Relaxed structures from a DFT study of Zn on Ga's site at the perfect basal screw dislocation in GaN (P63mc)

They can include metastable forms and reference structures, such as a clean host or a free molecule. Learned potentials proposed many of the starting structures, and made any amorphous part.

The defect in the dipole's cell (Ga287N288Zn, charge -1), relaxed in r2SCAN:
576
Lattice="16.6421 -15.5336 1.5917 16.5744 15.5336 -1.592 0 0 12.7345" pbc="T T T"
N 23.268 7.443 -0.69
Ga 10.365 8.081 -0.623
N 12.207 7.448 -0.473
Ga 21.433 8.088 -0.52
N 21.436 10.045 -0.496
Ga 12.209 10.668 -0.483
N 21.429 4.878 -0.413
Ga 12.219 5.499 -0.417
N 17.736 7.459 -0.409
Ga 15.896 8.091 -0.399
N 15.899 10.042 -0.4
Ga 17.737 10.68 -0.397
Ga 21.409 2.92 -0.263
N 15.902 4.866 -0.315
Ga 17.74 5.507 -0.328
N 17.734 12.631 -0.321
Ga 15.894 13.266 -0.295
N 12.203 2.261 -0.184
N 17.723 2.278 -0.142
Ga 15.894 2.915 -0.149
N 15.924 -0.316 0.137
Ga 17.757 0.331 0.111
N 21.447 -0.321 0.196
Ga 12.241 0.316 0.18
N 3.861 2.274 0.209
Ga 29.741 2.911 0.197
N 17.768 -2.902 0.322
Ga 15.932 -2.266 0.297
Ga 23.259 0.344 0.259
N 12.246 -2.919 0.389
Ga 21.468 -2.269 0.414
N 10.429 -0.325 0.377
N 26.01 2.245 0.364
Ga 10.413 -2.27 0.531
N 23.3 -2.903 0.643
Ga 7.609 2.903 0.563
N 7.612 4.851 0.612
Ga 26.051 5.484 0.626
N 10.405 -5.5 0.652
Ga 23.31 -4.848 0.66
N 27.014 -5.506 0.948
Ga 6.701 -4.851 0.936
Ga 24.202 8.081 0.879
N 6.69 -2.894 0.964
Ga 24.22 2.895 1.018
N 24.221 4.851 0.975
Ga 9.443 5.489 0.966
N 9.431 7.439 0.955
Ga 27.023 -2.272 1.071
N 20.499 7.462 1.087
Ga 13.133 8.087 1.127
N 13.137 10.034 1.115
Ga 20.504 10.678 1.111
N 28.859 -2.921 1.21
Ga 4.854 -2.273 1.174
N 27.051 -0.331 1.242
N 9.392 2.246 1.244
N 13.145 4.859 1.199
Ga 20.503 5.509 1.179
N 14.973 7.453 1.193
Ga 18.661 8.094 1.175
N 18.663 10.046 1.186
Ga 14.973 10.676 1.194
Ga 6.645 0.349 1.318
N 18.663 4.874 1.27
Ga 14.981 5.503 1.263
N 14.975 12.625 1.282
Ga 18.658 13.267 1.278
N 4.838 -0.321 1.391
Ga 28.851 0.317 1.423
N 20.47 2.276 1.375
Ga 13.135 2.912 1.397
Ga 18.65 2.921 1.427
N 32.537 -0.317 1.46
Ga 1.147 0.328 1.483
N 14.967 2.271 1.458
N 15.004 -13.262 1.726
N 18.686 -0.314 1.727
Ga 15 0.322 1.71
Ga 20.517 0.339 1.738
Ga 18.679 -12.612 1.753
N 13.174 -0.323 1.787
N 28.817 2.263 1.782
Ga 4.794 2.926 1.841
N 18.699 -10.662 1.912
Ga 15.015 -10.031 1.921
N 15.008 -2.909 1.905
Ga 18.696 -2.263 1.905
Ga 26.984 2.903 1.95
N 13.182 -10.674 1.987
Ga 20.535 -10.021 1.999
N 15.01 -8.08 1.992
Ga 18.696 -7.437 2.008
N 18.699 -5.488 1.998
Ga 15.011 -4.858 1.992
N 20.531 -2.901 2.01
Ga 13.171 -2.273 1.954
Ga 9.445 0.318 1.96
N 6.59 2.24 2.026
N 20.535 -8.074 2.096
Ga 13.169 -7.449 2.06
N 13.173 -5.499 2.074
Ga 20.541 -4.85 2.071
N 24.301 -0.314 2.051
N 9.465 -8.092 2.233
N 9.463 -2.907 2.165
Ga 24.249 -2.251 2.242
N 26.998 4.852 2.18
Ga 6.663 5.49 2.194
Ga 24.236 -7.448 2.305
N 24.243 -5.498 2.275
Ga 9.472 -4.859 2.256
N 7.635 -5.494 2.506
Ga 26.08 -4.857 2.525
Ga 7.64 -2.258 2.545
N 23.268 7.444 2.492
N 26.074 -2.912 2.621
N 10.387 4.849 2.598
Ga 23.273 5.485 2.576
Ga 10.364 8.084 2.561
N 23.2 2.244 2.743
N 12.205 7.449 2.711
Ga 21.432 8.089 2.664
N 21.436 10.045 2.687
Ga 12.207 10.671 2.701
N 3.921 -2.902 2.766
Ga 29.777 -2.271 2.829
N 7.687 -0.314 2.757
Ga 26.048 0.315 2.836
Ga 10.377 2.906 2.833
N 21.428 4.878 2.771
Ga 12.218 5.5 2.767
N 17.736 7.459 2.774
Ga 15.896 8.092 2.785
N 15.899 10.042 2.784
Ga 17.737 10.68 2.787
Ga 21.407 2.923 2.928
N 15.902 4.866 2.868
Ga 17.74 5.508 2.856
N 17.735 12.631 2.862
Ga 15.894 13.267 2.889
N 2.078 -0.316 3.049
N 29.787 -0.323 3
Ga 3.901 0.339 3.032
N 12.202 2.262 2.999
N 17.722 2.276 3.042
Ga 15.893 2.915 3.035
Ga 31.607 0.322 3.072
N 17.759 -13.259 3.323
Ga 15.925 -12.619 3.333
N 15.927 -0.317 3.318
Ga 17.76 0.329 3.294
N 21.443 -0.318 3.384
Ga 12.24 0.317 3.363
N 3.861 2.274 3.393
Ga 29.743 2.911 3.383
N 15.94 -10.669 3.499
Ga 17.774 -10.025 3.51
N 17.768 -2.902 3.505
Ga 15.932 -2.266 3.481
Ga 23.255 0.35 3.48
N 26.003 2.251 3.539
N 21.464 -10.659 3.592
Ga 12.252 -10.036 3.603
N 17.773 -8.076 3.593
Ga 15.933 -7.442 3.584
N 15.935 -5.492 3.586
Ga 17.775 -4.851 3.581
N 12.245 -2.919 3.572
Ga 21.464 -2.267 3.602
N 10.429 -0.325 3.56
N 12.242 -8.083 3.659
Ga 21.466 -7.44 3.703
N 21.47 -5.49 3.681
Ga 12.245 -4.867 3.671
Ga 10.413 -2.27 3.715
Ga 7.609 2.903 3.747
Ga 10.399 -7.453 3.81
N 10.405 -5.499 3.835
Ga 23.31 -4.845 3.844
N 23.298 -2.895 3.821
N 7.613 4.851 3.796
Ga 26.051 5.487 3.81
N 23.302 -8.093 3.875
N 27.012 -5.501 4.131
Ga 6.701 -4.85 4.119
N 6.69 -2.893 4.147
Ga 9.443 5.491 4.149
N 9.43 7.441 4.138
Ga 24.202 8.085 4.062
Ga 24.213 2.901 4.214
N 24.221 4.857 4.157
Ga 27.016 -2.264 4.256
N 20.499 7.463 4.27
Ga 13.132 8.088 4.31
N 13.136 10.035 4.298
Ga 20.504 10.679 4.295
N 28.853 -2.918 4.393
Ga 4.854 -2.272 4.357
N 27.034 -0.323 4.42
N 9.392 2.246 4.427
N 13.145 4.859 4.382
Ga 14.98 5.503 4.446
Ga 20.501 5.51 4.365
N 14.973 7.454 4.376
Ga 18.66 8.094 4.359
N 18.663 10.046 4.37
Ga 14.973 10.677 4.378
Ga 6.645 0.349 4.501
N 18.661 4.874 4.453
N 14.974 12.625 4.465
Ga 18.658 13.267 4.462
N 4.838 -0.32 4.574
N 32.54 -0.318 4.644
Ga 28.842 0.317 4.608
N 14.965 2.271 4.641
N 20.466 2.276 4.559
Ga 13.134 2.912 4.581
Ga 18.647 2.921 4.612
Ga 1.149 0.328 4.667
N 15.005 -13.262 4.911
Ga 18.679 -12.612 4.937
N 18.684 -0.314 4.91
Ga 14.999 0.322 4.892
Ga 20.515 0.34 4.933
N 13.173 -0.323 4.97
N 28.814 2.264 4.964
Ga 4.794 2.926 5.024
N 18.699 -10.662 5.096
Ga 15.016 -10.031 5.105
N 15.008 -2.909 5.088
Ga 13.171 -2.272 5.137
Ga 18.694 -2.263 5.09
Ga 9.445 0.318 5.144
Ga 26.981 2.903 5.134
N 13.183 -10.673 5.171
Ga 20.535 -10.021 5.183
N 15.01 -8.08 5.176
Ga 13.169 -7.448 5.244
Ga 18.696 -7.437 5.192
N 18.698 -5.489 5.182
Ga 15.011 -4.858 5.176
N 20.528 -2.901 5.192
N 24.283 -0.306 5.209
N 6.59 2.241 5.209
N 20.535 -8.075 5.279
N 13.173 -5.498 5.258
Ga 20.54 -4.85 5.257
N 9.463 -2.906 5.348
N 9.465 -8.089 5.416
Ga 9.473 -4.858 5.44
Ga 24.242 -2.244 5.427
N 26.999 4.854 5.361
Ga 6.663 5.49 5.378
Ga 24.235 -7.446 5.489
N 24.242 -5.495 5.457
N 7.635 -5.491 5.689
Ga 26.077 -4.851 5.709
Ga 7.64 -2.258 5.729
N 23.266 7.452 5.674
Ga 10.363 8.086 5.744
N 26.068 -2.905 5.805
N 10.387 4.849 5.782
Ga 23.271 5.494 5.757
Ga 21.43 8.092 5.847
N 3.922 -2.901 5.949
N 7.687 -0.314 5.941
N 23.202 2.248 5.914
N 12.205 7.449 5.894
N 21.435 10.047 5.87
Ga 12.206 10.672 5.884
Ga 29.775 -2.269 6.012
Ga 26.036 0.316 6.033
Ga 10.377 2.906 6.017
N 21.427 4.88 5.953
Ga 12.218 5.5 5.95
Ga 17.739 5.508 6.039
N 17.735 7.46 5.957
Ga 15.896 8.092 5.968
N 15.899 10.042 5.967
Ga 17.737 10.68 5.97
N 17.735 12.631 6.045
Ga 21.407 2.921 6.112
N 15.901 4.866 6.051
Ga 15.894 13.267 6.072
N 2.079 -0.316 6.232
N 29.788 -0.322 6.18
Ga 3.902 0.339 6.216
N 12.203 2.261 6.183
N 17.718 2.276 6.224
Ga 15.891 2.915 6.218
Ga 31.608 0.323 6.253
N 17.759 -13.259 6.507
Ga 15.926 -12.618 6.517
N 15.922 -0.317 6.499
Ga 12.241 0.316 6.547
Ga 17.755 0.329 6.476
N 21.445 -0.315 6.566
N 3.861 2.274 6.576
Ga 29.741 2.912 6.566
N 15.94 -10.668 6.683
Ga 17.775 -10.025 6.694
N 17.766 -2.904 6.688
Ga 15.931 -2.266 6.664
N 10.429 -0.325 6.744
Ga 23.265 0.352 6.687
N 25.998 2.256 6.718
N 21.464 -10.658 6.776
Ga 12.252 -10.035 6.786
N 12.242 -8.082 6.843
N 17.773 -8.076 6.777
Ga 15.933 -7.442 6.768
N 15.934 -5.493 6.77
Ga 17.775 -4.852 6.765
N 12.246 -2.918 6.756
Ga 21.461 -2.263 6.787
Ga 21.466 -7.441 6.886
N 21.469 -5.494 6.863
Ga 12.245 -4.866 6.855
Ga 10.414 -2.27 6.899
Ga 7.609 2.902 6.93
Ga 10.4 -7.451 6.994
N 10.405 -5.497 7.019
Ga 23.308 -4.841 7.027
N 23.291 -2.897 7.001
N 7.612 4.85 6.979
Ga 26.052 5.492 6.992
N 23.302 -8.093 7.058
Ga 24.201 8.081 7.248
N 27.01 -5.499 7.313
Ga 6.701 -4.851 7.304
N 6.691 -2.894 7.331
N 24.224 4.879 7.329
Ga 9.443 5.49 7.333
N 9.429 7.44 7.321
Ga 27.014 -2.256 7.442
Ga 24.2 2.923 7.392
Ga 4.854 -2.273 7.542
Ga 20.499 5.514 7.546
N 20.498 7.467 7.452
Ga 13.133 8.088 7.493
Ga 18.66 8.095 7.542
N 13.137 10.035 7.48
Ga 20.504 10.678 7.48
N 28.852 -2.917 7.576
N 27.051 -0.319 7.6
N 9.392 2.246 7.611
N 13.145 4.859 7.566
N 18.659 4.874 7.635
Ga 14.981 5.503 7.631
N 14.973 7.454 7.56
N 18.662 10.047 7.553
Ga 14.973 10.677 7.56
N 14.975 12.625 7.648
Ga 18.658 13.267 7.645
Ga 6.645 0.349 7.685
N 20.459 2.273 7.736
N 4.839 -0.32 7.758
N 32.54 -0.317 7.827
Ga 28.848 0.32 7.79
N 14.966 2.271 7.826
Ga 13.135 2.912 7.765
Ga 18.647 2.92 7.793
Ga 1.149 0.328 7.85
N 15.004 -13.262 8.094
Ga 18.68 -12.612 8.121
N 18.67 -0.315 8.086
Ga 15.001 0.322 8.076
Ga 20.511 0.332 8.121
N 28.815 2.267 8.148
N 13.174 -0.323 8.154
Ga 4.795 2.925 8.208
N 18.699 -10.662 8.28
Ga 15.015 -10.031 8.289
N 15.008 -2.909 8.273
Ga 13.172 -2.272 8.321
Ga 18.696 -2.262 8.272
N 24.325 -0.311 8.322
Ga 9.446 0.317 8.327
Ga 26.978 2.9 8.314
N 13.182 -10.672 8.354
Ga 20.535 -10.02 8.367
N 15.01 -8.08 8.36
Ga 13.169 -7.448 8.428
Ga 18.696 -7.438 8.376
N 13.173 -5.499 8.442
N 18.697 -5.491 8.366
Ga 15.011 -4.858 8.36
Ga 20.54 -4.852 8.438
N 20.525 -2.912 8.371
N 6.59 2.24 8.393
N 20.535 -8.074 8.463
N 9.463 -2.907 8.532
N 26.996 4.851 8.545
N 9.468 -8.084 8.599
N 24.241 -5.494 8.64
Ga 9.472 -4.859 8.624
Ga 24.239 -2.219 8.603
Ga 6.663 5.49 8.561
Ga 24.235 -7.444 8.672
N 7.634 -5.493 8.873
Ga 26.076 -4.847 8.891
Ga 7.641 -2.259 8.912
Ga 23.271 5.478 8.944
N 23.268 7.444 8.86
Ga 10.364 8.083 8.926
N 26.068 -2.904 8.989
N 23.21 2.322 9.034
N 10.387 4.849 8.965
Ga 21.432 8.087 9.031
N 3.922 -2.902 9.133
N 7.688 -0.314 9.124
N 21.419 4.892 9.135
Ga 12.219 5.499 9.134
N 12.206 7.448 9.078
N 17.736 7.46 9.141
N 21.435 10.044 9.054
Ga 12.208 10.671 9.066
Ga 29.776 -2.269 9.194
Ga 26.008 0.318 9.199
Ga 10.377 2.906 9.2
N 15.902 4.865 9.235
Ga 17.74 5.508 9.223
Ga 15.897 8.092 9.152
N 15.899 10.042 9.151
Ga 17.737 10.68 9.154
N 17.735 12.631 9.229
Ga 21.419 2.927 9.274
Ga 15.894 13.267 9.255
N 2.079 -0.316 9.416
N 29.792 -0.322 9.363
Ga 3.902 0.338 9.399
Ga 31.609 0.323 9.437
N 12.203 2.261 9.367
N 17.721 2.276 9.41
Ga 15.894 2.914 9.403
N 17.759 -13.259 9.69
Ga 15.925 -12.618 9.7
N 15.924 -0.317 9.686
N 21.383 -0.338 9.735
Ga 12.241 0.316 9.731
Ga 17.759 0.326 9.66
Ga 29.74 2.912 9.749
Ga 15.933 -2.266 9.848
Zn 23.243 0.343 9.846
N 3.861 2.274 9.76
N 15.94 -10.668 9.867
Ga 17.774 -10.025 9.877
Ga 17.775 -4.85 9.949
N 12.246 -2.918 9.94
N 17.769 -2.902 9.873
N 10.43 -0.325 9.928
N 26.007 2.249 9.905
N 21.464 -10.659 9.96
Ga 12.25 -10.037 9.97
N 12.242 -8.084 10.027
N 17.773 -8.077 9.961
Ga 15.933 -7.441 9.952
N 15.935 -5.492 9.954
N 21.471 -5.491 10.047
Ga 12.245 -4.866 10.039
Ga 21.46 -2.25 9.964
Ga 21.467 -7.438 10.07
Ga 10.414 -2.27 10.082
Ga 7.609 2.902 10.114
N 23.302 -8.093 10.241
Ga 10.399 -7.453 10.179
N 10.405 -5.498 10.203
Ga 23.31 -4.832 10.208
N 23.3 -2.885 10.19
N 7.613 4.851 10.163
Ga 26.047 5.482 10.178
Ga 24.201 8.079 10.43
N 27.013 -5.504 10.493
Ga 6.7 -4.852 10.487
N 6.69 -2.894 10.515
Ga 24.202 2.874 10.538
N 24.222 4.851 10.527
Ga 9.443 5.49 10.516
N 9.431 7.44 10.505
Ga 27.018 -2.263 10.619
N 20.498 7.465 10.639
Ga 4.854 -2.273 10.725
N 13.145 4.858 10.749
Ga 20.501 5.511 10.73
N 14.974 7.453 10.743
Ga 13.133 8.087 10.677
Ga 18.661 8.094 10.726
N 13.137 10.034 10.664
N 18.662 10.047 10.737
Ga 14.973 10.676 10.744
Ga 20.504 10.677 10.663
N 28.857 -2.919 10.759
N 27.044 -0.324 10.77
N 9.392 2.246 10.794
N 18.661 4.875 10.821
Ga 14.981 5.503 10.814
N 14.975 12.625 10.832
Ga 18.658 13.267 10.829
N 4.838 -0.321 10.942
Ga 6.645 0.349 10.869
N 20.474 2.281 10.918
Ga 13.136 2.911 10.948
N 32.539 -0.317 11.011
Ga 1.148 0.328 11.034
Ga 28.844 0.318 10.966
N 14.967 2.271 11.01
Ga 18.654 2.92 10.975
N 15.004 -13.262 11.278
Ga 18.68 -12.612 11.304
N 13.174 -0.323 11.338
N 18.674 -0.311 11.284
Ga 15.001 0.322 11.26
Ga 20.516 0.337 11.272
N 28.813 2.264 11.332
Ga 4.794 2.926 11.392
N 13.182 -10.673 11.538
N 18.699 -10.662 11.463
Ga 15.015 -10.031 11.472
Ga 20.535 -10.02 11.55
N 15.01 -8.08 11.544
N 18.698 -5.49 11.549
Ga 15.011 -4.858 11.544
N 15.009 -2.909 11.456
Ga 13.172 -2.272 11.504
Ga 18.698 -2.259 11.456
Ga 9.446 0.317 11.511
Ga 26.975 2.897 11.5
N 20.535 -8.074 11.646
Ga 13.169 -7.449 11.611
Ga 18.696 -7.437 11.559
N 13.173 -5.499 11.625
Ga 20.541 -4.85 11.622
N 20.529 -2.906 11.562
N 6.59 2.24 11.577
N 9.463 -2.907 11.716
N 24.364 -0.345 11.652
N 26.997 4.848 11.73
Ga 6.663 5.49 11.744
N 9.466 -8.092 11.783
N 24.243 -5.496 11.823
Ga 9.472 -4.859 11.808
Ga 24.262 -2.254 11.802
Ga 24.235 -7.446 11.854
N 7.635 -5.494 12.057
Ga 26.084 -4.861 12.074
Ga 7.64 -2.259 12.096
N 10.387 4.849 12.149
Ga 23.275 5.481 12.124
N 26.087 -2.924 12.173
N 3.921 -2.902 12.317
N 7.687 -0.314 12.308
N 23.202 2.241 12.287
Ga 29.776 -2.27 12.377
Ga 26.061 0.296 12.395
Ga 10.377 2.906 12.384
N 29.785 -0.322 12.545
N 2.078 -0.316 12.6
Ga 3.901 0.338 12.583
Ga 31.606 0.322 12.62
N 17.759 -13.259 12.874
Ga 15.925 -12.618 12.884
N 15.94 -10.668 13.05
N 21.464 -10.658 13.143
Ga 17.774 -10.025 13.061
N 17.773 -8.076 13.144
Ga 15.933 -7.442 13.135
N 15.935 -5.492 13.137
Ga 17.775 -4.85 13.131
Ga 12.25 -10.038 13.153
N 12.241 -8.084 13.211
N 21.47 -5.493 13.232
Ga 12.245 -4.867 13.222
Ga 21.466 -7.441 13.253
N 23.303 -8.093 13.425
Ga 10.398 -7.455 13.361
